First-principles data

Crystal  Space group  Theory  Remark  Excess enthalpy over a mechanical mixture of Amm2 ScPb2NbO6 and Amm2 ScPb2BiO6 [meV per atom]
Sc2Pb4NbBiO12  Pmm2  SevenNet-0 (machine-learned potential)  doubtful: the cell and its end members may not have kept one structure  9.264